Computed values

Crystal  Space group  Method  Remark  Result
β-TeO3(11-20) surface  -  r2SCAN  -  γ_surf 1.40 J/m²
WCr2Se5  No. 12  r²SCAN+rVV10  -  ρ 6.84 g cm⁻³; energy relative to competing phases 109 meV per atom; cohesive energy 4.32 eV atom⁻¹; electronic DOS g(EF) 0.15 per eV per atom
B2O2S  No. 176  r²SCAN+rVV10  -  total magnetic moment per atom 0.00 μB/atom
TlPm3C(110) surface  No. 221  r²SCAN+rVV10  perhaps lowered by a distortion  γ_surf 1.19 J/m²